compound & space group & method & result \\
\hline
TiW2 & I4/mmm & DFT-PBE & compression modulus 213 GPa \\
NbTaLi2O6 & R-3 & DFT-PBE & conduction-band effective mass 0.62 m_0 \\